With r²SCAN+rVV10, we obtain for trigonal SrAu₂AgAl₂(112̄0) surface (space group P3̄m1) (8.8 Å film) (remark: doubtful: it includes the strain energy of another functional's geometry) a specific surface energy of 1.16 J/m².
With r2SCAN, we obtain for the (100) surface of MnPdNiGa (space group I-4m2) (9.5 Å film) a specific surface energy of 1.66 J/m².
Calculations on cubic TiMnRhGe(110) surface (space group F4̄3m) (8.4 Å film) with PET-OMat-S (machine-learned potential) yield a specific surface energy of 1.80 J/m².
With r²SCAN+rVV10, we obtain for orthorhombic Sc₂Co₂Zn(100) surface (space group Immm) (5.9 Å film) a specific surface energy of 2.07 J/m².
Calculations on the (100) surface of Fe3Al4 (space group I4/mmm) (4.5 Å film) with HISS (remark: doubtful: it includes the strain energy of another functional's geometry) yield a specific surface energy of 1.61 J/m².
With PBEsol, we obtain for the (001) surface of VRh (space group P2/m) (6.5 Å film) a specific surface energy of 2.67 J/m².
With r2SCAN, we obtain for tetragonal Pb₃SnS₂Se₂(110) surface (space group P4/mmm) (8.9 Å film) a specific surface energy of 0.29 J/m².
Calculations on the (100) surface of LaRu2GeSi (space group I4mm) (8.5 Å film) with PBEsol yield a specific surface energy of 2.08 J/m².
Calculations on tetragonal Hf₃Cu(110) surface (space group P4/mmm) (8.8 Å film) with MS-PBEl (remark: doubtful: it includes the strain energy of another functional's geometry) yield a specific surface energy of 1.84 J/m².
Calculations on orthorhombic RbTlAu₂I₄(001) surface (space group I222) (13.0 Å film) with PBEsol yield a specific surface energy of 0.09 J/m².
With HSE06, we obtain for the (010) surface of Pd4Au3Sn2 (space group C2/m) (8.3 Å film) (remark: doubtful: it includes the strain energy of another functional's geometry) a specific surface energy of 1.09 J/m².
With r²SCAN+rVV10, we obtain for the (100) surface of LaCoIrGe2 (space group I-4m2) (4.1 Å film) a specific surface energy of 1.65 J/m².